First-principles data

compound  symmetry  case  method  mean nearest-neighbor separation [angstrom]  vertical distance between the film's topmost and bottommost nuclei [angstrom]  shortest nearest-neighbor distance [angstrom]
(110) Ba₂Sr₈Mg surface  #12  18.2 Å film  r2SCAN  3.876  18.86  3.582